We ran PET-MAD-S 1.6 (machine-learned potential) on GaPtAg6 [P4/mmm, #123] and found that its energy of mixing from PtAg3 and GaAg3 in the Pm-3m structure is -4.888 meV/atom.